DFT results

According to hybrid DFT (HSE06), interstitial hydrogen near the interface between Si4O5N2 and Si(001) (1.3 Å into the Si from interface 1, bonded to 1 Si at charge +1, bonded to 1 Si at charge -1, Fermi level at the VBM of Si, against H2 molecules) (remark: one site in one model; a lower state of another sort isn't counted; not checked against measurements) has a defect formation energy in charge state 0 of 1.12 eV.
According to rev-vdW-DF2//r²SCAN+rVV10, the reaction MoCl5 → MoCl4* + Cl* at a full inhibitor layer of bis(dimethylamino)dimethylsilane (bound by SiMe2(NMe2)2 → SiC6H17N2* + ½ H2; 1.2 per nm²) on bare Pt(111) (1.67 nm² cell) (remark: not checked against measurements) has a ΔE_rxn (separated reactants → adsorbed products) of -3.00 eV.